DFT results

Crystal & Space group & Case & Theory & Remark & Result \\
\hline
C2H2N2S2 & Pbca & at 4.5 GPa & HISS & doubtful: the cells may differ in a second way, such as a distortion that only some of them made, so their differences needn't come from the stated change & calculated smallest valence-to-conduction band gap at the same k-point 4.061 eV \\
CrTe3 & P21/m & - & MS1 & doubtful: it includes the strain energy of another functional's geometry & heat of formation -0.09 eV per atom \\
CsGeTaS$_5$ & P$\bar{1}$ & biaxially strained by +1.2% in the (001) plane & GGA-PBEsol & doubtful & harmonic mean of the directional hole effective masses 0.936 m0 \\
YbAg$_2$P$_2$ (ytterbium silver phosphide) & P$\bar{3}$m1 & at the lattice parameters of YbZn$_2$P$_2$ & GGA-PBEsol & - & ⟨d$_{NN}$⟩ 2.520 Å; average nearest-neighbor distance at the 4-coordinate Ag site 2.503 Å \\